Cs₂IrClBr₅ (I4mm) | HSE12 | net magnetic moment μ: 0.11 μ_B/atom
Co2Pt2NiAl (C2/m) | PBEsol | net magnetic moment μ: 0.62 μ_B/atom
dicobalt carbide (Pnnm), (001) facet, 5.7 Å thick film | PBEsol | net magnetic moment μ: 0.39 μ_B/atom
Co₃PtPd (R3m), (112̄0) facet, 6.6 Å thick film | PBEsol | net magnetic moment μ: 1.26 μ_B/atom
Sc₆RuCo (I4/mmm), (100) facet, 11.1 Å thick film | AM05 | net magnetic moment μ: 0.07 μ_B/atom
Co₂Pt₂Cu (Imm2) | PBEsol | net magnetic moment μ: 0.81 μ_B/atom
hexagonal gadolinium oxide (P3̄m1), (0001) facet, 17.5 Å thick film | LDA | net magnetic moment μ: 2.80 μ_B/atom
MnNi2Al3, (110) film, about 8 Å thick, with Zn for the outermost Al | HSE06 | net magnetic moment μ: 0.65 μ_B/atom
K₃CrH₆ (Fm3̄m) | HSE12s | net magnetic moment μ: 0.30 μ_B/atom
Na₂SrCoO₄ (I4̄) | r²SCAN | net magnetic moment μ: 0.38 μ_B/atom
RbKMnF₆ (F4̄3m), (110) facet, 8.8 Å thick film | vdW-DF-C09 | net magnetic moment μ: 0.33 μ_B/atom
MnSbTe (P3m1), isolated sheet, 3-layer | HISS | net magnetic moment μ: 0.98 μ_B/atom